Computed values

crystal & space group & case & method & remark & result & lab value \\
\hline
MgLi$_{2}$Si$_{2}$O$_{6}$ & R$\bar{3}$ & - & revPBE & - & harmonic average of the effective mass of holes over crystal directions 2.819 m₀ & - \\
AlTi$_{2}$La$_{3}$O$_{9}$ & P4/mmm & -1% (100) biaxial strain & PBEsol & - & average DOS within approximately ±0.4 eV of the Fermi level 0.307 states/eV per atom; elastic strain energy 3.005 meV atom⁻¹; average of the two in-plane principal stresses (tension taken as positive) -4.191 GPa & - \\
SiGe & P6$_{3}$/mmc & - & PET-OMAD-S (machine-learned potential) & - & Voigt–Reuss–Hill shear modulus 27.41 GPa; Hill-averaged Young's modulus 73.93 GPa; total-energy difference E − E_R$\bar{3}$m 259.3 meV atom⁻¹ & - \\
Al$_{3}$GaCdMgO$_{8}$ & R3m & - & PBEsol & - & volume 10 Å^3/atom & - \\
Hg$_{2}$CdMgS$_{4}$ & Pmm2 & - & HSE06@PBE & - & computed direct band gap 1.610 eV & - \\
Sn$_{2}$S$_{3}$Se & Imm2 & - & vdW-DF & - & average electron effective mass 0.41 m₀ & - \\
Al$_{2}$Os & Immm & - & r2SCAN & - & net spin moment 0.1 Bohr magnetons per atom & - \\
orthorhombic NiTiSi & Pnma & pressure: 9 GPa & SCAN & - & computed electronic band gap 0.0 eV & - \\
HgMg2Te3 & P3m1 & - & PBE+D3(BJ) & doubtful: it includes the strain energy of another functional's geometry & ΔH$_{f}$ -0.6 eV atom⁻¹ & - \\
MnFeIn4O8 & F-43m & -1% biaxial strain in the (001) plane & PBEsol & not the ground state; doubtful & average DOS within approximately ±0.4 eV of the Fermi level 0.233 states/eV per atom; spin polarisation in the vicinity of the Fermi level -90.28 % & - \\
L12 ScAl3 & Pm-3m & +1.5% biaxial strain in the (001) plane & PBE & - & lowest optical-branch frequency at the BZ center (negative for an imaginary mode) 216.6 cm^-1 & - \\
Al$_{2}$Ga$_{4}$P$_{5}$As & Pmm2 & - & PBEsol & without LO-TO splitting & maximum zone-center phonon frequency (no LO-TO splitting) 455 cm^-1 & - \\
Er2GdOsGe3 & Cmcm & - & PBE+U & - & cell length a 4.178 Å; cell parameter along the b axis 10.45 Å; c-axis lattice parameter 13.39 Å & - \\
PAsO$_{4}$ & Pnma & -2.4% (001) biaxial strain & PBE+rVV10L & - & harmonic average of the effective mass of holes over crystal directions 2.384 m₀ & - \\
Mo$_{2}$W & P$\bar{3}$m1 & [0001] axis strained uniaxially by +3% & PBEsol & doubtful & elastic strain energy 13.00 meV atom⁻¹ & - \\
PbSi$_{3}$ & P$\bar{4}$m2 & - & PET-OMAD-S (machine-learned potential) & without LO-TO splitting & maximum zone-center phonon frequency (no LO-TO splitting) 439 cm^-1 & - \\
AgInMo$_{2}$O$_{8}$ (silver indium molybdate) & I$\bar{4}$ & pressure: 15 GPa & HSE06@PBE & - & computed direct band gap 2.242 eV & - \\
β-Si3N4 & P63/m & +2% biaxial strain in the (10-10) plane & PBE & - & average electron effective mass 0.50 m₀ & Si3N4 (amorphous): electron mass 0.5 m_e (film, approximate value) \\
AlInMgO$_{4}$ & Imma & -1.5% (001) biaxial strain & r2SCAN & - & harmonic average of the effective mass of holes over crystal directions 1.488 m₀; elastic strain energy 3.766 meV atom⁻¹; average of the two in-plane principal stresses (tension taken as positive) -3.527 GPa & - \\
Mo$_{3}$WS$_{7}$Te & P3m1 & +1% (0001) biaxial strain & PBE+D3(BJ) & - & elastic strain energy 2.701 meV atom⁻¹; average of the two in-plane principal stresses (tension taken as positive) 2.576 GPa & - \\
B2 argentous fluoride & - & +1% (001) biaxial strain & PET-OMat-S (machine-learned potential) & without LO-TO splitting & maximum zone-center phonon frequency (no LO-TO splitting) 120 cm^-1 & unstrained AgF (NaCl structure, Fm-3m): zone-centre TO phonon 5.1 THz \\
CdTlMg$_{10}$ & C2 & - & PBE & - & volume 23 Å^3/atom & - \\
Zn$_{2}$SSe & R3m & - & HSE06 & - & computed electronic band gap 2.5 eV & - \\
chalcopyrite zinc germanium diarsenide & - & - & PBEsol & doubtful: it includes the strain energy of another functional's geometry & ΔH$_{f}$ -0.1 eV atom⁻¹ & formation enthalpy -73.2 kJ/mol \\